Computed values

cubic MgGa3 (No. 221), Si incorporated on the Ga sublattice (SiGa), 1/24 substitution by PET-OMAD-S (machine-learned potential) => substitution energy 0.45 eV
monoclinic ordered Zr0.5Ti1.5CoNiGe2 (No. 6) by HISS => electronic density of states near the Fermi level (within about 0.4 eV) 0.384 states/eV per atom, alloy formation enthalpy from the Pmc21 parent compounds Zr2CoNiGe2 and Ti2CoNiGe2 15.88 meV per atom
trigonal Ba3HfSn2O9 (No. 164) by HSE => calculated max. energy gap near EF 4.421 eV, calculated ε(lowest unoccupied) − ε(highest occupied) 4.421 eV
orthorhombic In6AlSb7 (No. 44), neutral In-site vacancy (VIn) (site 3 of 3), periodic cell with 28 atoms by DFT-LDA => calculated ε(lowest unoccupied) − ε(highest occupied) 0.000 eV